DFT results

At the DFT (PBEsol) level, a neutral manganese vacancy defect in monoclinic HfMnO4 [P2/c] (24-atom cell, from the pure elements) (remark: not the ground state) shows a defect formation energy of 8.67 eV.

At the HSE06 hybrid DFT level, orthorhombic CaMg4Rh [Pmma] shows a density of states within about 0.4 eV of the Fermi level of 0.440 states/eV per atom.

According to r2SCAN meta-GGA, zinc replacing nickel in cubic ScNi4Au [F-43m] (25% Zn) has a lattice constant a of 6.842 Å, a mean distance from the doped site to its 6 nearest neighbours of 2.406 Å and a change in volume per atom of 3.908 %.

At the optB88-vdW level, the (110) surface of Ru2Al3 [I4/mmm] (8.7 Å film) (remark: doubtful: it includes the strain energy of another functional's geometry) shows a surface energy of 2.09 J/m².

At the PET-MAD-S 1.6 (machine-learned potential) level, triclinic Cs2Rb2AgAu3S2Se2 [P1] shows an energy of formation of -0.85 eV per atom.

According to HSE06 hybrid DFT, the (001) surface of monoclinic Au6Ag2In [C2/m] (8.2 Å film) has a calculated band gap of 0.00 eV.

According to r2SCAN meta-GGA, tetragonal RuCoCu2Al4 [P4mm] has a net spin moment of the cell of 1.681 μB and a largest spin moment on one atom of 0.688 μB.

According to DFT-LDA, arsenic replacing sulfur (site 2 of 3) in trigonal Pb5SnS3Se3 [P3m1] (16.7% As) has a calculated gap between filled and empty levels of 0.000 eV.